We ran r2SCAN meta-GGA on tetragonal In$_{6}$Pt$_{4}$Y (space group I$\bar{4}$2m) (remark: metallic, and in good metals electrons carry most of the heat) and found that its Pugh's ratio B/G is 2.09, its compressional wave velocity is 4.12 km/s, its v$_{t}$ is 2.22 km/s, its v$_{m}$ is 2.48 km/s, its Debye temperature is 264 K and its κ$_{min}$ is 0.61 W m⁻¹ K⁻¹. We ran r2SCAN meta-GGA on orthorhombic CuLuS$_{2}$ (space group Pnma) and found that its occupied S 3p band center relative to the valence band maximum is -3.42 eV. We ran r2SCAN meta-GGA on orthorhombic Ba$_{2}$Ge$_{3}$Zn$_{5}$ (space group Ibam) and found that its average net Bader charge per Ba atom is 1.23 e, its average net Bader charge per Zn atom is -0.02 e and its average net Bader charge per Ge atom is -0.79 e. When cubic FeGaMn$_{2}$ (space group Fm$\bar{3}$m) is calculated with r2SCAN meta-GGA, the Mn 3d PDOS at E$_{F}$ (states/eV/Mn atom) is 0.54, the Fe 3d PDOS at E$_{F}$ (states/eV/Fe atom) is 0.64, the Ga 4s PDOS at E$_{F}$ (states/eV/Ga atom) is 0.021 and the Ga 4p PDOS at E$_{F}$ (states/eV/Ga atom) is 0.26. We ran HSE06 hybrid DFT on tetragonal Br$_{6}$PuRb$_{2}$ (space group P4/mnc) and found that its calculated E$_{g}$ (direct) is 2.19 eV. We ran r2SCAN meta-GGA on tetragonal InSc (space group P4/mmm) and found that its ε′(633 nm) is 5.5 and its Im(ε) at 633 nm is 16. When rhombohedral Au$_{3}$Ga$_{7}$Yb (space group R$\bar{3}$c) is calculated with r2SCAN meta-GGA, the gallium 4s occupation number per atom is 1.1, the occupied Ga 4s band center relative to the Fermi level is -6.23 eV, the gallium 4p occupation number per atom is 2.1 and the occupied Ga 4p band center relative to the Fermi level is -3.83 eV. We ran r2SCAN meta-GGA on Sr2In4Ga3Al (space group P-4m2) and found that its Drude plasma frequency is 3.74 eV, its RMS Fermi velocity is 8.36 ×10⁵ m/s, its product of electrical resistivity ρ and carrier mean free path λ is 31.6 ×10⁻¹⁶ Ω m², its minimum plasma energy ħω_p is 2.39 eV, its highest plasma frequency ω$_{p}$ in any direction is 4.25 eV and its resistivity–mean free path product along the best axis is 25.0 ×10⁻¹⁶ Ω m².